polar orthorhombic ZrO₂ with Ce substituting for 6.25% of the cations, (111)-oriented film at -1% biaxial strain, single Zr₃₀Ce₂O₆₄ special quasirandom structure; r2SCAN (remark: not checked against measurements); mean static dielectric constant at fixed strain: 26.5; static relative permittivity εr along the film normal at constant strain: 27.3; mean electronic dielectric constant: 5.17; static k value along the long a-axis at fixed strain: 22.3; εb at fixed strain (static): 28.1; static relative permittivity εr along the polar c-axis at constant strain: 29.1